Calculations on a B atom (bonded to 4 H and B) of intact adsorbed B2H6 on Ru(0001), with a quarter layer of O in hcp hollows (2×2) (coverage 0.99 per nm²) with PBEsol ΔSCF on r²SCAN+rVV10 geometries (remark: its lab check passed, but had no case like this; at best metastable, as a reacted form is lower) yield a binding energy of the B 1s photoemission line (zero at the Fermi level, calibrated using one measured line) of 189.30 eV. With r²SCAN+rVV10//rev-vdW-DF2, we obtain for SiClCH3 adsorbate on NbSi2(10-12), Si-terminated (remark: the same calculation in rev-vdW-DF2 missed its lab check) a formation energy relative to CH4(g), SiH4(g), HCl(g) and H2(g) of -1.28 eV. With r²SCAN+rVV10, we obtain for a single Ru adatom on W(110) with Ru in a quarter of its top layer (remark: the added element's arrangement is assumed) a nearest-neighbour distance to W at the preferred adsorption site of 2.36 Å, a z_ad − z_top(clean) at the lowest-energy site of 1.78 Å, a Bader charge in the ground-state adsorption site of -0.55 e and an adatom local spin magnetic moment, magnitude, by Hirshfeld analysis at the energetically most favourable site of 0.00 Bohr magnetons. Calculations on a Ga atom (bonded to 6 O at 1.91 to 2.20 Å) in amorphous In-Ga oxide (In:Ga = 1:5) (defect-free, quenched sample 2) with HSE06 on r²SCAN geometries (remark: such values missed their lab check; a learned potential made the glass) yield a quadrupole interaction constant C_Q of the ⁷¹Ga nucleus of 8.5 MHz. Calculations on W substituting for Al at the Σ5 (310)[001] symmetric tilt grain boundary in CsCl-type RuAl (1.18 solute atoms per nm²) with PBEsol (remark: not checked against measurements; the solute's site lies off the boundary plane) yield a ΔE_seg, most stable site, referenced to the like site in bulk RuAl (negative for binding) of 0.41 eV. Calculations on defect complex of an oxygen vacancy and an added nitrogen atom near the a-HfO2/a-InGaZn4O7 heterointerface (a-InGaZn4O7 side of interface 1, d = 0.6 Å) with HISS (remark: one site in one model; the same calculation in HSE06 missed its lab check) yield an E_t − E_v (+1/-1), a-InGaZn4O7 of 2.20 eV. Calculations on the H interstitial near the Al2O3/4H-SiC(0001) interface (1.2 Å into the amorphous Al2O3 from interface 1, the Si face, (0001), of 4H-SiC against Al2O3, bonded to 1 O at charge +1, bonded to 2 Al at charge -1, Fermi level at the VBM of 4H-SiC, against H2 molecules) with r²SCAN (remark: one site in one model; includes a wider rearrangement of the stack; not checked against measurements) yield a formation energy (q = +1) of -1.61 eV. Calculations on Be on Pb's site in PbZrO3 [Pbam] (on the 4g site with 4 O neighbours at a mean 2.50 Å) with r²SCAN (remark: this charge state isn't settled) yield a minimum Be–O interatomic distance in charge state +1 of 1.54 Å and a distance of the Be atom from the lattice site, charge +1 of 1.36 Å. Calculations on an O atom (bonded to 3 In at 2.12 to 2.26 Å) in amorphous form of In2O3 (quenched, defect-free, sample ID 3) with r²SCAN (remark: such values missed their lab check; a learned potential made the glass; the sign means little, as η is near 1) yield a ¹⁷O quadrupole coupling C_Q (eQV_zz/h) of 1.69 MHz and an EFG asymmetry parameter η of 0.97. Calculations on the aqueous equilibrium [WO2Cl(OH)3]²⁻ + Cl⁻ + H⁺ ⇌ [WO2Cl2(OH)2]²⁻ + H2O with ωB97M-V/SMD//B3LYP-D4 with no outer waters and a literature proton hydration energy (remark: not checked against measurements, and ωB97M-V/SMD's mean absolute error on binding constants is 8.1 log units) yield a log10 equilibrium constant (25 °C) of 9.1 and a ΔG° of reaction at 25 °C of -52.0 kJ/mol. Calculations on a free-standing (101) slab of polar orthorhombic (Pca21) ZrO2 with 12 cation layers (c as the polar axis, unpassivated, surface polarity assigned as cleaved) with PBEsol on r²SCAN+rVV10 geometries (remark: not checked against measurements) yield a polymorph energy of the bulk from which the slab was cut, measured from the monoclinic (P21/c) bulk of 52.3 meV per cation. With B2GP-PLYP-D3(BJ)//ωB97X-D3(BJ), we obtain for the gas-phase ion-pair formation e⁻ + ZnCl(acac) → Zn(acac)⁺ + Cl⁻ + e⁻ (acac: acetylacetonato) (remark: not checked against measurements) a 0 K thermochemical threshold energy of 7.83 eV.